Task: estimate the GW (G₀W₀@PBE) result for ZnSiN2 in P3m1.
Answer: calculated E_g^dir 1.776 eV